We ran PBEsol on one adsorbed In atom on an Zr(0001) substrate and found that its distance to the closest Zr atom at the energetically most favorable site is 2.98 Å, its adatom height at the lowest-energy site, relative to the outermost atom of the clean surface is 2.31 Å and its unsigned Hirshfeld spin moment of the adatom in its ground-state adsorption site is 0.00 μ_B.